Simulation summary

1. ScZr2Al (Cmcm): DFT (r2SCAN) mean interband ε″ (800–2500 nm) 39